First-principles data

Compound & Space group & Method & Remark & Heat of formation [eV atom⁻¹] \\
\hline
MgPb2SnSe4 & C2/m & LDA & doubtful: it includes the strain energy of another functional's geometry & -0.6 \\
CuGeSr & I4$_1$md & PBEsol & - & -0.4 \\
CoIrRuTa & Pmmm & BLYP & doubtful: it includes the strain energy of another functional's geometry & -0.4 \\
AlCuHg$_2$Se$_4$ & I-42m & LDA & doubtful: it includes the strain energy of another functional's geometry & -0.4 \\
Ga6PSb5 & P3m1 & r2SCAN+SOC & doubtful: it includes the strain energy of another functional's geometry & -0.2 \\
AgAlGa$_4$Te$_8$ & P-42m & r2SCAN+SOC & - & -0.4 \\
GaAl2B2N5 & Imm2 & optPBE-vdW & - & -1.0 \\
Hg$_4$MgO$_5$ & I-4 & r²SCAN & - & -0.7 \\
MAX-phase CGeV$_2$ & - & r²SCAN & - & -0.6 \\
CsF$_6$HgIn & P312 & r²SCAN & - & -2.5 \\
P$_2$PtRb$_2$ & Cmcm & SCAN & doubtful: it includes the strain energy of another functional's geometry & -0.7 \\
AuBr$_3$ClK$_2$ & Amm2 & MACE-MPA-0 (machine-learned potential) & - & -1.3 \\
In4S4TeSe & Imm2 & HSE06 & - & -0.6 \\
Mg$_3$Se$_2$Te & Imm2 & PET-MAD-S 1.6 (machine-learned potential) & - & -1.3 \\
LaPtGe3 & I4mm & WC & doubtful: it includes the strain energy of another functional's geometry & -0.8 \\
Mg4Mn4Sn3Ge & I4mm & LDA & doubtful: it includes the strain energy of another functional's geometry & 0.1 \\